DFT results

Within r²SCAN molecular dynamics, the recoil ejection of AlCl from the surface of Cl/Al(100) at a coverage of 3.1 atoms/nm² (kick along the outward normal to the group fragment of 1 Al and 1 Cl as a whole with ligands that it shared with its neighbours, which has 6 Al-Al and 1 Cl-Al bonds to the surface and whose Al lies 3.98 Å below the highest atom, 1.27 nm² cell at 0 K, one trajectory after a recoil of 4.351 eV) is found to have a magnetic moment within the fragment of 1 Al and 1 Cl's atomic spheres (at 15.17 fs) of 0.00 μB, a magnetic moment within the fragment of 1 Al and 1 Cl's atomic spheres (at 31.4 fs) of 0.00 μB, a magnetic moment within the fragment of 1 Al and 1 Cl's atomic spheres (at 49.19 fs) of 0.00 μB, a magnetic moment within the fragment of 1 Al and 1 Cl's atomic spheres (at 67.57 fs) of 0.00 μB, a magnetic moment within the fragment of 1 Al and 1 Cl's atomic spheres (at 93.01 fs) of 0.00 μB and a magnetic moment within the fragment of 1 Al and 1 Cl's atomic spheres (at 120.28 fs) of 0.00 μB.